First-principles data

Task: estimate the PBEsol ΔSCF on r2SCAN+rVV10 geometries result for a surface Rh atom (bonded to H and 9 Rh; 0.1 Å above the adsorbate-free surface's top heavy atom) beside intact adsorbed SiMe3(NHSiMe3) on bare Rh(111) (coverage 1.01 per nm²) (remark: its lab check passed, but had no case like this; at best metastable, as a reacted form is lower).
Answer: core-level Rh 3d5/2 binding energy (from the Fermi level, calibrated to one measured line) 306.88 eV and core-level Rh 3d5/2 binding-energy shift (relative to the substrate's own line) -0.34 eV